DFT results

According to r²SCAN, 1T-chromium diselenide has a volume per atom of 21 Å3/atom.
According to r2SCAN+rVV10, Zn₂InPN₄ [Pc] has a volume per atom of 11 Å3/atom.